Mg3Cu on amorphous ZrO2 was studied in r²SCAN with HSE06 band edges (remark: a learned potential made the glass; doubtful), where its hole Schottky barrier equals 4.39 eV.
Na(110) on top of β-YF3-type YF3(010) was studied in r²SCAN+rVV10 with HSE06 band edges, where its electron Schottky barrier equals 2.16 eV.